First-principles data

single Pd-for-Ti substitution 4.5 Å deep in the Si-terminated C49-TiSi2(021) slab, axes a < c < b
functional: r2SCAN+rVV10 on rescaled rev-vdW-DF2 geometries
remark: the same calculation in rev-vdW-DF2 missed its lab check on pure metals; the real surface would probably be partly covered by its own adatoms
substitution energy (Pd taken from solid Pd, Ti returned to solid Ti): 2.67 eV

V_P near the HfO2/InP(001) interface with In termination, 2.0 Å into the InP from interface 2, the lower cation-terminated (001) face of InP against HfO2, at a site bonded to 4 In, Fermi level at the VBM of InP, against black P
functional: DFT (r2SCAN)
remark: one site in one model; the defect moves or rebonds away from this site; not converged with the cell's size; not checked against measurements
formation energy (charge -3): 6.39 eV

gaseous Hf(NHMe)(NMe2)3, name: tris(dimethylamido)(methylamido)hafnium
functional: G0W0@ωB97X-D3(BJ)//ωB97X-D3(BJ)
remark: not checked against measurements
binding energy of occupied level 7 (counted from the highest, with levels of like energy grouped): 12.8 eV
binding energy of occupied level 8 (counted from the highest, with levels of like energy grouped): 13.6 eV
binding energy of occupied level 9 (counted from the highest, with levels of like energy grouped): 13.7 eV
binding energy of occupied level 10 (counted from the highest, with levels of like energy grouped): 14.4 eV
binding energy of occupied level 11 (counted from the highest, with levels of like energy grouped): 14.8 eV
binding energy of occupied level 12 (counted from the highest, with levels of like energy grouped): 15.2 eV

(001) surface of hydroxylated monoclinic ZrO2, 7.5 bridging OH groups per nm², following adsorption of 5.6 HCl per nm², removal of one surface atom as ZrCl4(g), 1.07 nm² cell
functional: rev-vdW-DF2//r2SCAN+rVV10
remark: not checked against measurements; a rebuilt layer, which a real surface needn't reach; an upper bound
removal energy (at the easiest site found, with any ligands taken from the surface): 4.62 eV

transition state of the gas-phase abstraction reaction between SiCl(CH3)3 and OH to give SiCl(CH2)(CH3)2 and H2O, doublet path
functional: ωB97X-D3(BJ)
C-H distance (breaking bond): 1.22 Å
C-H Mayer bond order (breaking bond): 0.65
O-H distance (forming bond): 1.31 Å
O-H Mayer bond order (forming bond): 0.39

amorphous In-Zn oxide (In:Zn = 2:1), In atom (bonded to 5 O; to 6 O without the defect; 2.49 Å from the defect) at an O vacancy holding one H (charge -1; as H on metal; the missing O was bonded to 4 In; nearest metals In at 1.7 Å, In at 2.4 Å, In at 2.5 Å, In at 2.5 Å and Zn at 2.8 Å)
functional: DFT (r2SCAN)
remark: not checked against measurements; a learned potential made the glass; it may ionize in a larger cell; metals trap two of the electrons, and in HSE06 such forms are almost never as stable as charge +1; includes a lasting rearrangement of the glass; without the cell's charged background, about 0.2 eV higher per unit of positive charge; with the core hole its sign may differ
initial-state In 1s binding-energy shift (relative to its element's mean in the defect-free film): 0.23 eV
initial-state In 1s binding-energy shift (relative to the same atom without the defect): 0.43 eV

the gas-phase ligand exchange SiH2I2 + Al(CH3)2Cl → SiHClI2 + AlH(CH3)2
functional: PBE0-D3(BJ)//ωB97X-D3(BJ)
remark: not checked against measurements
reaction enthalpy at 298 K: 83.9 kJ/mol

C migration toward the Al-terminated (100) face of NiAl from below, 1.5 C atoms/nm², from its most stable site 2.15 to 4.3 Å deep to that up to 2.15 Å deep
functional: r2SCAN+rVV10 on rescaled rev-vdW-DF2 geometries
remark: not checked against measurements; not the effective barrier, as the route passes a lower minimum that would trap the atom
energy of the saddle point relative to the starting site (without zero-point energy): 0.07 eV